First-principles data

PBEsol predicts that ordered Cd0.2Hg0.4Zn0.4Se in #119 has a G_Hill of 18.55 GPa, a polycrystalline Young's modulus (Hill) of 50.15 GPa, an elastic constant C11 of 85.56 GPa, an elastic constant C12 of 33.30 GPa, an elastic constant C13 of 49.41 GPa and an elastic constant C33 of 72.73 GPa.
PBEsol gives CaCoS2O8 in #12 a Debye temperature (elastic) of 461.2 K.
PBEsol predicts that WCoPt in #44 (-2% uniaxial deformation along [010]) has a volume per atom of 13.4 Å3/atom.
PET-OMAD-S (machine-learned potential) predicts that SrAu2Al3 in #191 (remark: without LO-TO splitting) has a highest-frequency Γ mode without LO–TO splitting of 352 1/cm.
PBEsol predicts that B2NP in I-42d has an elastic constant C13 of 126.2 GPa, an elastic constant C33 of 462.4 GPa, an elastic constant C44 of 258.7 GPa, a polycrystalline Poisson's ratio ν (Hill average) of 0.146, an empirically predicted hardness HV of 34.00 GPa and a vL (polycrystal) of 12.93 km s⁻¹.
r2SCAN predicts that VTaO4 in #22 (remark: not the ground state) has a density of 6.761 g/cm³, a mean nearest-neighbour distance of 1.980 Å, a length of lattice vector a of 5.511 Å, a b lattice parameter of 5.512 Å, a c-axis length of 9.568 Å and a V-site bond length averaged over the 6 nearest neighbours of 2.020 Å.
r2SCAN gives PdAuZn in #8 a volume per atom of 15.3 Å3/atom.
vdW-DF-C09 gives half-Heusler TiIrAs (-1% (001) biaxial strain) a ΔE vs. the undeformed cell of 2.137 meV/atom and an average in-plane stress (tensile positive) of -2.055 GPa.
PET-MAD-S 1.6 (machine-learned potential) predicts that FeB-type HfSi in #62 (sheared by +1.12% between the [010] and [100] axes) has a lowest optical phonon frequency at Γ (imaginary shown as negative) of 107.1 1/cm.
PBEsol predicts that AlB2PAs2 in #44 has a bulk modulus B0 of 116 GPa.
PET-OMAD-S+D3(BJ) (machine-learned potential) gives ordered AgAl0.5Ga0.5O2 in #187 (m/n superlattice, m = 2, n = 2) a volume per atom of 11.2 Å3/atom.
PET-OMAD-S (machine-learned potential) predicts that Sr6ZrSe8 in #225 has a lowest optical phonon frequency at Γ (imaginary shown as negative) of 64.13 1/cm, a lattice thermal conductivity (κxx + κyy + κzz)/3 at 300 K of 3.438 W/m·K and a direction-averaged lattice contribution to the thermal conductivity at 300 K with every element isotopically pure of 3.488 W/m·K.
PBEsol predicts that LiHF in #12 has a formation energy from the elements of -1.94 eV/atom.
r2SCAN+D3(BJ) gives HfSSe in #156 (-2% (0001) biaxial strain) a lowest optical phonon frequency at Γ (imaginary shown as negative) of 14.96 1/cm.
r2SCAN predicts that CuHg2GaTe4 in #121 has a formation energy from the elements of -0.26 eV/atom.
PBEsol gives CuAgZnGeS4 in #82 (sheared by +2.25% between the [110] and [001] axes) a lowest optical phonon frequency at Γ (imaginary shown as negative) of 57.50 1/cm.
TM gives ordered CaSi0.5Ge0.5O3 in #225 (remark: doubtful: the cell and its end members may not have kept one structure) a mixing enthalpy with respect to Pm-3m CaSiO3 and Pm-3m CaGeO3 of 1.662 meV/atom.
optB88-vdW gives Pt7Ni in #225 a calculated band gap of 0.00 eV.
LDA predicts that Ca3MgCdAl in #139 has a density of electronic states g(E) within roughly 0.4 eV on either side of the Fermi level of 0.633 states/eV per atom and a mixing enthalpy with respect to P4/mmm Ca3Mg2Al and P4/mmm Ca3Cd2Al of 1.646 meV/atom.
r2SCAN predicts that SrMgSb in I4/mmm (at 4 GPa) has a volume per atom of 27.4 Å3/atom.
MS-B86bl predicts that Be2Ta in #191 (constrained to the Be2Zr lattice) has a density of electronic states g(E) within roughly 0.2 eV on either side of the Fermi level of 0.394 states/eV per atom and a Fermi velocity averaged over the Fermi surface of 4.898 10⁵ m/s.
PBEsol predicts that ordered Ga0.75Al0.25P0.25Sb0.75 in #8 (+2% (010) biaxial strain) (remark: without LO-TO splitting) has a highest-frequency Γ mode without LO–TO splitting of 362 1/cm.
r2SCAN+D3(BJ) predicts that AlSe in R-3m has a density of 3.528 g/cm³, a mean nearest-neighbour distance of 2.445 Å, a length of lattice vector a of 3.751 Å, a c-axis length of 24.55 Å and a shortest Al nearest-neighbor distance of 2.445 Å.
r2SCAN predicts that SiSeS in I212121 has an isotropic aggregate VS of 2.499 km s⁻¹ and a Debye temperature (elastic) of 283.6 K.